Computed values

corundum (alumina), O interstitial neighboring a Ga substitutional on Al, charge -1, spin 1/2, about C1 symmetry, nucleus: O with 4 Al at 1.83 to 1.99 Å, 2.18 Å from the atom with the most spin by r2SCAN on HSE06 geometries (remark: this charge is never the stable one; in a test radical the isotropic part was over 25% off the all-electron value) -> Fermi contact hyperfine coupling a_iso of ¹⁷O -30.0 MHz, anisotropic part b of the ¹⁷O hyperfine interaction (A∥ = a_iso + 2b) -7.84 MHz